DFT results

Within rev-vdW-DF2, the reaction ScCp2Cl* → ScCp2* + Cl* on Al/Sc-terminated Al3Sc(111) precovered with 10.3 Sc per nm² (slab area 2.03 × 10⁻¹⁴ cm² per cell) (remark: the program warned about an electronic state) is found to have a TS Sc···Cl distance (bond cleavage) of 3.04 Å, an imaginary frequency of the transition state (magnitude, rigid slab) of 57 cm^-1, a q_Bader(ads) at the TS of -2.57 e and a zero-point energy correction to the forward activation energy of -0.03 eV.
Within optB88-vdW//rev-vdW-DF2, CHC adsorbed on Al-terminated Ni2Al3(10-11) (remark: the same calculation in rev-vdW-DF2 missed its lab check) is found to have a formation energy w.r.t. CH4(g) + H2(g) of 2.59 eV.
The band of the skeletal bend at CH bonded to two C and Hf (mixed with the bend of CH bonded to two C and Hf; skeletal bend at Hf bonded to 10 C, Cl and O; the higher in wavenumber of 2 such; 4 modes per cell) at the reacting site after the step O-H* + HfCp2Cl2 → O-Hf(C5H5)2Cl* + HCl on hydroxylated m-HfO2(-111) with 2.3 terminal and 2.3 bridging OH groups per nm² (computational cell 1.3 nm² in area) was studied in r2SCAN+rVV10 (remark: such values missed their lab check in r2SCAN+rVV10; the product may have lower forms), where its lower end of the band's harmonic frequency range equals 857 cm^-1 and its highest harmonic normal-mode frequency within the band equals 866 cm^-1.
Within RPBE//rev-vdW-DF2, C2H5 adsorbed on Rh(100) (remark: the same calculation in rev-vdW-DF2 missed its lab check) is found to have a formation energy w.r.t. CH4(g) + H2(g) of 1.70 eV.